rhombohedral As4Te3 [R-3m], +2.4% isotropic strain within the (0001) plane | r²SCAN+D3(BJ) | strain energy: 9.047 meV/atom | ⟨σ∥⟩ (tension positive): 2.348 GPa
tetragonal GePTe2Zr2 [P-4m2] | MS-PBEl | average DOS within approximately ±0.2 eV of the Fermi level: 0.246 states/eV per atom
CsBiSSe [R3m] | DFT (PBEsol) | elastic tensor component C13: 26.22 GPa | elastic tensor component C33: 68.63 GPa | elastic tensor component C44: 24.31 GPa | Poisson's ratio (Voigt–Reuss–Hill average): 0.269 | longitudinal wave speed cL in a polycrystal: 3.297 km/s | transverse elastic wave velocity in the polycrystal: 1.855 km/s
tetragonal nickelous oxide (NiO) [I4/m] | vdW-DF2 | average DOS within approximately ±0.2 eV of the Fermi level: 0.669 states/eV per atom
CuNCO [Cmcm] | MS0 | hole effective mass (harmonic mean over directions): 1.118 m₀
CdSnBi2 [Fm-3m], at 3 GPa | PET-MAD-S 1.6 (machine-learned potential) | V/N: 26.7 Å^3/atom
trigonal C2GeNb [P3m1], +1% isotropic strain within the (0001) plane | r2SCAN meta-GGA | V/N: 13.3 Å^3/atom
VCo3 [I4/mmm], on the lattice of VPd3 | DFT (PBEsol) (remark: doubtful) | magnetic moment per atom: 0.69 μB per atom
orthorhombic Be8HfTa3 [Fmmm] | HSE06 hybrid DFT | V/N: 11.7 Å^3/atom
rhombohedral Ge3Ir2Pt5Si5 [R3m] | GAM | computed band gap: 0.00 eV
tetragonal ordered Mg0.4Cd0.6Se [I-4m2] | optB86b-vdW | computed Eg^dir: 1.182 eV
BaSrGeS4 [P21/m], -2.4% uniaxial strain along [100] | r2SCAN meta-GGA | V/N: 26.5 Å^3/atom
In4Al3NAs6 [R3m] | HSE06 hybrid DFT | computed band gap: 0.00 eV
DyLi2Pb [Fm-3m], on the lattice of DyPd2Pb | DFT-LDA | average DOS within approximately ±0.2 eV of the Fermi level: 1.939 states/eV per atom | average Fermi velocity: 0.976 10⁵ m/s | spin polarisation near the Fermi level: -81.17 % | largest local spin magnetic moment μ_spin: 4.986 μ_B
MnWP2 [P63/mmc] | r2SCAN meta-GGA (remark: doubtful) | spin polarisation near the Fermi level: -34.91 % | G_VRH: 119.2 GPa | Young's modulus (Voigt–Reuss–Hill average): 285.1 GPa | elastic tensor component C11: 264.6 GPa | elastic tensor component C12: 61.67 GPa | elastic tensor component C13: 118.2 GPa
Ti3TaAl2N2 [P-3m1], P-3m1 order with 0% unlike pairs | r2SCAN meta-GGA | ρ_calc: 6.371 g/cm^3 | mean NN distance: 2.287 Å | lattice parameter a: 2.971 Å | c: 27.72 Å
NaHgSe [C2/m], +1% uniaxial strain along [001] | DFT (PBEsol) | hole effective mass (harmonic mean over directions): 0.480 m₀ | strain energy: 0.062 meV/atom | uniaxial stress (tension positive): 0.129 GPa
rhombohedral Co2Cu3 [R-3m] | DFT (PBEsol) | average DOS within approximately ±0.2 eV of the Fermi level: 0.564 states/eV per atom | spin polarisation near the Fermi level: -43.78 % | largest local spin magnetic moment μ_spin: 1.572 μ_B
orthorhombic Ca2HgPt2 [Immm], at the lattice parameters of Ca2Pt2Zn | HISS+SOC | computed band gap: 0.00 eV
hexagonal Nb4Ni3 [P6/mmm], at the lattice parameters of Nb4Au3 | DFT (PBEsol) | elastic tensor component C33: 225.4 GPa | elastic tensor component C44: 51.48 GPa | Poisson's ratio (Voigt–Reuss–Hill average): 0.189 | longitudinal wave speed cL in a polycrystal: 4.662 km/s | transverse elastic wave velocity in the polycrystal: 2.888 km/s | elastic-constant Debye temperature TD: 365.6 K
trigonal MoS2Se4Sn2 [P3m1], external pressure of 6 GPa | DFT-LDA | computed band gap: 0.00 eV
hexagonal AgCu2InPd2 [P-6m2], external pressure of 16 GPa | LDA+SOC | average DOS within approximately ±0.2 eV of the Fermi level: 0.348 states/eV per atom
tetragonal AuCuInNi [P4_222] | PET-OMat-S (machine-learned potential) | maximum zone-centre phonon frequency ω_max of the modelled cell: 200.9 cm-1 | ΔE vs. F-43m order: -0.748 meV/atom
cubic F3InNb [Pm-3m] | HSE06 hybrid DFT (remark: doubtful: the cell is unstable against strain in DFT) | elastic tensor component C11: -23.37 GPa | elastic tensor component C12: 129.2 GPa | elastic tensor component C44: -124.2 GPa